Crystal  Symmetry  Theory  Result
Rb₃SmY₂S₆  C2/m, No. 12  r2SCAN+rVV10  electron density-of-states effective mass 1.4 m₀; effective density of states in the conduction band at 300 K 4e+19 cm⁻³; splitting between the lowest and second-lowest conduction bands 0.46 eV; effective mass of holes 0.95 m₀; hole DOS mass m_dh 1.8 m₀; hole effective density of states (Nv) at 300 K 6e+19 cm⁻³
Ba₅Ga₂Al₃Pb  P6̄m2, No. 187  r2SCAN  imaginary part of the interband dielectric function at 3 eV 16; imaginary part of the interband dielectric function at 5 eV 4.4
Ca₃LaIn₄  R3̄m, No. 166  r2SCAN  Ca-3d N(E_F) per eV per Ca atom 0.36; La-5d N(E_F) per eV per La atom 0.78; La-4f N(E_F) per eV per La atom 0.13; In-5s N(E_F) per eV per In atom 0.039; In-5p N(E_F) per eV per In atom 0.50
Yb₃AgO₆  P1̄, No. 2  r2SCAN  electron density-of-states effective mass 19 m₀; effective density of states in the conduction band at 300 K 2.1e+21 cm⁻³; energy separation to the next conduction band of the same spin 0.00 eV; effective mass of holes 5.5 m₀; hole DOS mass m_dh 7.3 m₀; hole effective density of states (Nv) at 300 K 5e+20 cm⁻³
Au2Sb3  R-3m  r2SCAN  Au-5d N(E_F) per eV per Au atom 0.12; Sb-5s N(E_F) per eV per Sb atom 0.050; Sb-5p N(E_F) per eV per Sb atom 0.57
Mg₃Pt  P6₃cm, No. 185  r2SCAN  average Mg Bader charge 1.48 e; average Pt Bader charge -4.45 e
Sc₆InS₄  Cmcm, No. 63  r2SCAN  Sc-3d N(E_F) per eV per Sc atom 0.82; In-5s N(E_F) per eV per In atom 0.017; In-5p N(E_F) per eV per In atom 0.23; S-3p N(E_F) per eV per S atom 0.040
Y₂Au₃InAl₄  P4̄m2, No. 115  r2SCAN  stiffness coefficient c11 163 GPa; stiffness coefficient c12 56.9 GPa; stiffness coefficient c13 86.6 GPa; stiffness coefficient c33 146 GPa; stiffness coefficient c44 45.2 GPa; stiffness coefficient c66 43.5 GPa
VTe₄O₁₂  P1, No. 1  r2SCAN shifted to the HSE06 gap  long-wavelength index of refraction 2.13; optical dielectric constant 4.54; real refractive index (589 nm) 2.22; optical birefringence (λ → ∞) 0.219; birefringence at 589 nm 0.268; direct absorption onset at α = 1 μm⁻¹ 2.63 eV
MgTiRhIn  P4mm, No. 99  r2SCAN  volume dependence of the magnetic moment, ∂ln m/∂ln V 5.77; hydrostatic bulk modulus 86.1 GPa
La₂NiScS₅  Cmc2₁, No. 36  r2SCAN  3p-projected electron count per S site in the occupied bands 4.7; occupied S 3p band centre relative to E_F -3.64 eV
V₃Sb(PO₄)₆  P1, No. 1  r2SCAN  pressure derivative of the band gap -13.5 meV/GPa; calculated dE_g/d ln V 0.82 eV; calculated volume deformation potential of the minimum direct band gap 0.77 eV; volume dependence of the magnetic moment, ∂ln m/∂ln V 0.17; hydrostatic bulk modulus 61.1 GPa